Simulation summary

Crystal	Symmetry	System	Functional	Electron work function [eV]
SrCu2Sb2(100) surface	P4/nmm, tetragonal	6.8 Å film	optB88-vdW	4.2
hexagonal ZrRuP(10-10) surface	-	16.7 Å film	r2SCAN meta-GGA	3.5